{"formula": "CdI2-type SnSe2", "case": "uniaxial [1-100] strain of -0.75%", "xc": "PBE+D3(BJ)", "softest optical mode frequency at q = 0 (negative if unstable) [cm-1]": 122.8}
{"formula": "calomel (HgCl)", "case": "under biaxial strain of -2% in the (100) plane", "xc": "HSE06@PBE", "calculated direct band gap [eV]": 4.075}
{"formula": "SrCaHf2O6 (strontium calcium hafnium oxide)", "sg": "Fm-3m", "xc": "MACE-MPA-0 (machine-learned potential)", "average volume per atom [A^3/atom]": 14.0}
{"formula": "intermetallic TiMo5", "sg": "P4/mmm", "case": "uniaxial [100] strain of +1%", "xc": "CHGNet 0.3.0 (machine-learned potential)", "energy difference ΔE with respect to the unstrained lattice [meV per atom]": 0.704, "uniaxial stress σ (positive in tension) [GPa]": 1.352}
{"formula": "Al6P3As2Sb", "sg": "C2", "case": "shear strain of +3.6% between the [010] and [001] directions", "xc": "PBE+D3(BJ)", "reciprocal of the direction-averaged inverse hole effective mass [m₀]": 0.279}
{"formula": "intermetallic AuAg9In2", "sg": "Cmmm", "xc": "DFT-PBEsol", "average volume per atom [A^3/atom]": 17.4}
{"formula": "ordered NbAs0.25P0.75", "sg": "Cm", "xc": "DFT-PBEsol", "density ρ [g/cm3]": 7.031, "average nearest-neighbor distance [Å]": 2.528}
{"formula": "B2Te3", "sg": "R-3c", "xc": "vdW-DF", "remark": "doubtful", "reciprocal of the direction-averaged inverse hole effective mass [m₀]": 0.785}